## 2H-AgAlO2
HSE results
formation energy: -2.03 eV atom⁻¹

## Cs5LaBi4Te10 in C2/m
r²SCAN+rVV10 results
formation energy: -0.94 eV atom⁻¹